Calculations on MoNbCSn [P-3m1] with rev-vdW-DF2 yield a calculated band gap of 0.0 eV.

Calculations on Ca4SOF4 [C2/m] with HSE06 yield a calculated band gap of 5.5 eV.

With r2SCAN, we obtain for Mg3AlN3 [P4/mmm] a lowest optical phonon at the zone centre (negative if imaginary) of 144.4 cm⁻¹.

Experimentally, SnS2 (CdI2 type, P-3m1) has a band gap of 2.21 eV (single crystal, 300 K, indirect, allowed transitions, optical absorption). Calculations on SnS2 [R-3m] with PBEsol0 yield a calculated band gap of 2.9 eV.